formula & space group & case & functional & remark & net spin magnetization summed over all Hf sites [electrons] & net spin magnetization summed over all N sites [electrons] & net spin magnetization summed over all P sites [electrons] & net spin magnetization summed over all Si sites [electrons] \\
\hline
beta-silicon nitride & P6$_3$/m & complex formed by Hf replacing Si and P replacing Si ($\mathrm{Hf_{Si}}$–$\mathrm{P_{Si}}$), q = 0, S = 1/2, approximately C1 symmetry & r2SCAN on HSE06 geometries & this charge is never the stable one & 0.36 & 0.31 & 0.03 & 0.30 \\